K$_2$AuSb (space group Cmcm), carriers: electrons
functional: full matrix elements in PBEsol, on HSE06's bands
electron mobility calculated with full electron–phonon matrix elements: 95 cm2/V·s

PbBiTeI$_3$ (space group P3m1), carriers: electrons
functional: full matrix elements in PBEsol, on HSE06's bands
electron mobility calculated with full electron–phonon matrix elements: 93 cm2/V·s

hexagonal dilithium peroxide
functional: full matrix elements in PBEsol, on HSE06's bands
electron mobility calculated with full electron–phonon matrix elements: 26 cm2/V·s

hexagonal lanthanum sesquioxide, carriers: both
functional: full matrix elements in PBEsol, on HSE06's bands
electron mobility calculated with full electron–phonon matrix elements: 14 cm2/V·s
μ$_p$ (full-matrix-element calculation): 3 cm2/V·s

Rb$_2$ScInO$_4$ (space group P2/m), carriers: electrons
functional: full matrix elements in PBEsol, on HSE06's bands
electron mobility calculated with full electron–phonon matrix elements: 120 cm2/V·s

NaLi2Sb (space group Fm-3m), carriers: electrons
functional: full matrix elements in PBEsol, on HSE06's bands
electron mobility calculated with full electron–phonon matrix elements: 210 cm2/V·s

CuAu-type copper thiogallate, carriers: electrons
functional: full matrix elements in PBEsol, on HSE06's bands
electron mobility calculated with full electron–phonon matrix elements: 880 cm2/V·s

Cd2SiO4 (space group Fd-3m), carriers: electrons
functional: full matrix elements in PBEsol, on HSE06's bands
electron mobility calculated with full electron–phonon matrix elements: 160 cm2/V·s

Pb$_3$TeI$_3$Cl (space group P$\bar{3}$m1), carriers: electrons
functional: full matrix elements in PBEsol, on HSE06's bands
electron mobility calculated with full electron–phonon matrix elements: 100 cm2/V·s

Na$_2$CdSiO$_4$ (space group I$\bar{4}$2m)
functional: full matrix elements in PBEsol, on HSE06's bands
electron mobility calculated with full electron–phonon matrix elements: 69 cm2/V·s

rhombohedral SmLiSe2 (space group R-3m), carriers: both
functional: full matrix elements in PBEsol, on HSE06's bands
electron mobility calculated with full electron–phonon matrix elements: 77 cm2/V·s
μ$_p$ (full-matrix-element calculation): 25 cm2/V·s